{"compound": "atomic O adsorbed on bare Cu(100)", "system": "coverage 0.99 per nm²", "method": "RPBE", "shortest O-Cu bond length between adsorbate and surface [Å]": 2.02}